Computed values

CN6ScSi4Y (P6_3mc) by r2SCAN → in-plane (ab) electron effective mass 1.3 m0, electron effective mass along the c axis 0.95 m0
Al3Ca2CuPt4 (P-4m2) by r2SCAN → reflectivity at 450 nm 52 %, reflectivity at 550 nm 63 %, reflectivity at 633 nm 63 %, reflectivity at 650 nm 64 %
HfSc (R-3m) by r2SCAN → bandgap calculated with spin–orbit coupling (SOC) 0.00 eV
S4Y2Zn (Pnma) by r2SCAN → Y 4d electron count per atom (filled states) 1.7, Zn 3d electron count per atom (filled states) 10, mean energy of the filled zinc 3d states measured from the valence band edge -5.87 eV, S 3p electron count per atom (filled states) 4.9, mean energy of the filled sulfur 3p states measured from the valence band edge -1.77 eV